DFT results

H-terminated 4H-SiC(000-1) (one H per surface C atom), etch step (*Si)3CH + HF(g) + HF(g) → (*Si)3CF + HF(g) + H2(g) (HF replacing H, with a second HF as the proton's relay), 0.98 nm² surface cell
functional: r2SCAN+rVV10
remark: not checked against measurements; on the hexagonally stacked one of this polytype's two terraces
simultaneous adsorption energy of both reactant molecules (below zero when bound): -0.59 eV
ΣE(isolated products) − ΣE(isolated reactants): 1.38 eV

cubic boron monoarsenide, missing arsenic atom (v_As), μ_tot(q = +1) = 0 μB, μ_tot(q = 0) = 1 μB
functional: hybrid DFT (HSE06)
remark: the same atoms are lower as another defect; such barriers missed their lab check, and real ones can be far lower
height of the crossing point above the initial-state minimum in the configuration coordinate diagram, hole capture at q = 0: 2.09 eV
Marcus hole-capture barrier, q = 0: 2.41 eV

Si3H8* → SiH3SiH2SiH2* + H* over Si-terminated NiSi2(111) in the presence of 1.7 PF3 per nm², surface cell area 1.15 nm²
functional: optB88-vdW//rev-vdW-DF2
remark: the same calculation in rev-vdW-DF2 missed its lab check on clean surfaces' barriers; only an estimate, as no saddle converged
barrier height from the adsorbed reactant to the transition state: 0.83 eV
ETS relative to the gas-phase reactant: 0.06 eV

gaseous RhH(MeCp)(PH2)
functional: ωB97X-D3(BJ)
electric dipole magnitude: 2.63 D

H interstitial near the Al2O3/Al0.25Ga0.75N(0001) interface, 4.8 Å from interface 1 into the amorphous Al2O3 layer, Ga-polar Al0.25Ga0.75N(0001) in contact with a-Al2O3, +1 charge state bonded to 1 O, -1 charge state bonded to 1 Al
functional: HISS
remark: one site in one model; the H stays a proton, with its electrons on the stack's own atoms; the same calculation in HSE06 missed its lab check
U_eff (q = 0): -3.05 eV

cubic rhodium aluminide (RhAl) in Pm-3m, molybdenum incorporated on the rhodium sublattice (Mo_Rh)
functional: RPBE on r2SCAN geometries
remark: not checked against measurements
solution energy of Mo relative to bulk Mo and bulk Rh: 2.05 eV

α-cristobalite SiO2(101) with a single-silanol density of 4.9 nm⁻², band of the symmetric C-H stretch of CH2 bonded to C and O (one mode per cell) at the reacting site after the step O-H* + SiMe3(OEt) → O-SiMe2(OEt)* + CH4, cell area 1.6 nm²
functional: DFT (PBEsol)
remark: not checked against measurements; the product may have lower forms
IR intensity per cell with the field normal to the surface: 29 km/mol

otherwise H-terminated Si(110), band of the Ge-Si stretch of SiH2 bonded to Cl and Ge (one mode per cell) at the reacting site after the step SiH2Cl2(g) → SiH2Cl* + Cl* (at two bonded surface atoms (bare Si and bare Ge)), cell area 1.3 nm²
functional: r2SCAN+rVV10
remark: the product may have lower forms
average length of the bonds undergoing the stretching vibration: 2.401 Å
Cartesian IFC between the bonded atoms in the bond direction: 7.7 eV/Å²

Sc,H-codoped t-HfO2 (P42/nmc) with 6.25% Sc on the cation sublattice and 3.12% H on the anion sublattice, stress-free, Hf30Sc2O62H2 SQS supercell, one configuration
functional: DFT (r2SCAN)
remark: not checked against measurements; the cell is held, and may deform if free
mean high-frequency relative permittivity: 4.73

interstitial H near the interface of SiO2 on Si(111), 9.0 Å into the Si from interface 2, bonded to 2 Si at charge +1, bonded to 1 Si at charge -1
functional: TASK
remark: one site in one model; a metastable level in HSE06; the same calculation in HSE06 missed its lab check
(+1/0) charge transition level above the Si VBM: 0.69 eV
(0/-1) charge transition level above the Si VBM: 0.62 eV

cubic trinickel silicide (Ni3Si) in Pm-3m, rhenium incorporated on the nickel sublattice (Re_Ni), rich limits from the elemental reference phases or the onset of spontaneous vacancy formation, neglecting secondary compound phases
functional: DFT (r2SCAN)
remark: not checked against measurements
heat of solution of bulk rhenium at the Ni-rich limit: 1.62 eV
heat of solution of bulk rhenium at the Si-rich limit: 1.05 eV

a shorted capacitor of tetragonal (P4mm) PbZr0.5Ti0.5O3 (001) between Ni-ended NiAl(001) electrodes, 16 cation planes thick, ending in (Zr,Ti)O2 below and PbO above, ordered alloy, CsCl-type NiAl strained to fit the film, abrupt single-domain model, polarized toward the top interface, planes counted from the interface that the polarization points away from
functional: r2SCAN+rVV10
remark: not checked against measurements
out-of-plane polar offset Δz(cation–anion) at cation plane 7: 0.34 Å
out-of-plane polar offset Δz(cation–anion) at cation plane 8: 0.45 Å
out-of-plane polar offset Δz(cation–anion) at cation plane 9: 0.34 Å
out-of-plane polar offset Δz(cation–anion) at cation plane 10: 0.45 Å
out-of-plane polar offset Δz(cation–anion) at cation plane 11: 0.34 Å
out-of-plane polar offset Δz(cation–anion) at cation plane 12: 0.45 Å

bare Mo(110), band of the C-H stretch of CH2 bonded to C and two Mo (the higher in wavenumber of 2 such; one mode per cell) at the reacting site after the step Et* → CH2=CH2* + H* (earlier: Et is adsorbed alone), 1.1 nm² cell
functional: DFT (PBEsol)
remark: not checked against measurements; the product may have lower forms
IR intensity per cell with the field normal to the surface: 0.4 km/mol

bare Ir(111) slab, Co atom (bonded to 6 C, and to 3 Ir of the surface) of intact adsorbed CoCp2, adsorption density 0.98 nm⁻²
functional: r2SCAN ΔSCF on r2SCAN+rVV10 geometries
remark: its lab check passed, but had no case like this; partly dissociated, with a bond stretched by over 18%; may be in another magnetic state; its calibration, in a metal, may not carry over; less sure for a transition metal in a compound
Co 2p3/2 BE (vs. EF, one-point calibration to experiment): 778.26 eV

low-density a-InGaZnO4 (ρ = 5.24 g/cm³), O atom (neighbours Ga at 1.83 Å (which has 4 O), In at 2.15 Å (5 O), In at 2.18 Å (5 O)), defect-free, melt-quenched sample 5, broadened by 1 eV, energy scale aligned to the experimental peak of ZnO
functional: r2SCAN with a full core hole
remark: such values missed their lab check; a learned potential made the glass
O K-edge absorption onset at a cross section of 0.25 Mb: 531.72 eV
centre of gravity of the oxygen K-edge X-ray absorption spectrum over 528–548 eV: 538.27 eV
energy of the 1st of 2 peaks in the oxygen K-edge X-ray absorption spectrum: 533.3 eV
energy position of oxygen K-edge XANES peak 2 of 2: 541.0 eV

cubic hafnium(III) nitride (HfN) in Fm-3m, He bound to the Hf vacancy, He in 6-fold N coordination
functional: RPBE on rescaled r2SCAN geometries
remark: not checked against measurements
ZPE-uncorrected E_bind(He_i–vacancy) with attraction taken as positive: 3.55 eV
He–vacancy binding energy (relative to interstitial He, positive for attraction, with r2SCAN ZPE correction): 3.59 eV

the reaction CH3NH2* → CH2NH2* + H* on Al-terminated D023-ZrAl3(110)
functional: r2SCAN+rVV10//rev-vdW-DF2
remark: the same calculation in rev-vdW-DF2 missed its lab check
barrier height from the adsorbed reactant to the transition state: 1.62 eV
ETS relative to the gas-phase reactant: 0.37 eV

gas-phase proton-transfer reaction SiHCl3 + HBr → SiHBrCl2 + HCl
functional: PBE0-D3(BJ)//ωB97X-D3(BJ)
enthalpy of reaction at 298 K: 4.9 kJ/mol

Si3N4/Al0.25Ga0.75N system (polar Al0.25Ga0.75N orientations), N vacancy (charge +3; 3.7 Å into the amorphous Si3N4 from the interface at the N face (000-1) of Al0.25Ga0.75N; nearest its centre are Si at 2.7 Å, N at 2.7 Å and N at 2.8 Å) in a stack
functional: PBEsol on HSE06 geometries
remark: atoms' shifts narrowly missed their lab check; one small model of the interface; includes a wider rearrangement of the stack; atoms move off their sites; a bond of the stack has broken
defect-induced N 1s BE shift without final-state effects (one atom 3.5 Å from the defect center, lower signed value of the 2 site types there): 0.78 eV
defect-induced N 1s XPS binding energy shift in the initial-state approximation for the one atom of the higher-valued of 2 types located 3.5 Å from the center of the defect: 1.29 eV
change in initial-state N 1s binding energy caused by the defect at one atom 3.6 Å from its centre: 0.94 eV
change in initial-state N 1s binding energy caused by the defect at one atom 3.7 Å from its centre: 0.71 eV

Cl-terminated Ge(001)-(2×1), neutral Te atom on Ge's site, 1.28 nm² surface cell
functional: HSE06-D3(BJ)//r2SCAN+rVV10
remark: r2SCAN+rVV10 missed its lab check; includes a rearrangement of the surface; its electronic state is in doubt
energy change on moving the atom from the ninth to the third layer, beneath a dimer row: -1.19 eV

Ge(100)-(2×1), with one H on each dimer atom, O atom (in O2; bonded to O, and to Ge of the surface; one of 2 alike) of reacted O2 (inserted into a surface Ge-Ge bond), coverage 0.78 per nm²
functional: HSE06 ΔSCF on r2SCAN+rVV10 geometries
remark: other products may be lower; less sure, as electrons probably drifted into a level that the hole pulls down
O 1s core-level binding energy (CLBE, from the surface's pre-adsorption vacuum level, aligned to one measured peak): 535.96 eV

tetragonal strontium titanium oxide in I4/mcm, vacancy-lanthanum pair (v_Ti–La_Sr), charge -3, atom: Ti with 6 O at 1.78 to 2.05 Å, 3.9 Å from the defect
functional: HSE06 ΔSCF on r2SCAN geometries
remark: such values missed their lab check, which had only other elements
Ti 2p core-level shift relative to the perfect crystal: -0.52 eV

isolated Al atom on suspended defect-free single-layer 2H-WSe2, strained 6% biaxially in tension
functional: r2SCAN+rVV10
remark: this method missed its lab check; at its deepest site the atom has taken the place of one W, which it pushed off
binding energy at the most stable site, relative to the free atom (positive = bound): 2.78 eV
energy at the most stable site relative to bulk Al: 0.95 eV

cubic yttrium(III) oxide, hafnium-germanium pair (Hf_Y–Ge_Y), minimum-energy configuration at every charge state
functional: hybrid DFT (HSE06)
remark: not checked against measurements
E_f(strained) − E_f(unstrained) for q = -2 at EF = E_VBM, hydrostatic ΔV/V0 = -1.5%: 64 meV
E_f(strained) − E_f(unstrained) for q = -2 at EF = E_VBM, hydrostatic ΔV/V0 = +1.5%: -74 meV
formation energy relative to the unstrained crystal at -2% biaxial strain in the (001) plane, most stable orientation, defect charge -2, Fermi energy at the valence band edge: -80 meV
formation energy relative to the unstrained crystal at +2% biaxial strain in the (001) plane, most stable orientation, defect charge -2, Fermi energy at the valence band edge: -357 meV
ΔE_form (-1% strain, uniaxial stress ∥ [110], q = -2, EF at VBM, most stable orientation): -63 meV
ΔE_form (+1% strain, uniaxial stress ∥ [110], q = -2, EF at VBM, most stable orientation): -74 meV